Zr2TeS (Pmc21) was studied in HSE (remark: doubtful: the cell and its end members may not have kept one structure), where its energy of mixing from ZrTe and ZrS in the Pnma structure equals 129.8 meV/atom.